DFT results

| crystal | symmetry | method | electric field gradient Vzz at Zr [×10²¹ V/m²] | asymmetry parameter of the electric field gradient at Zr | Zr NQCC (absolute value) [MHz] | highest nuclear quadrupole resonance frequency of zirconium [MHz] | electric field gradient Vzz at Ag [×10²¹ V/m²] | asymmetry parameter of the electric field gradient at Ag |
|---|---|---|---|---|---|---|---|---|
| ZnAgZr | P63/mmc, #194 | r2SCAN | 2.62 | 0.00 | 11.1 | 3.34 | 8.58 | 0.00 |